First-principles data

[MACE-MPA-0 (machine-learned potential)] monoclinic Al4Rh2Ru4NbTi [C2/m, monoclinic]: volume = 14 Å³/atom
[r²SCAN] rhombohedral Mo6Ta [R-3m, rhombohedral], +2% (0001) biaxial strain, out-of-plane dimension fixed: lowest optical phonon at the zone centre (negative if imaginary) = 151.5 cm⁻¹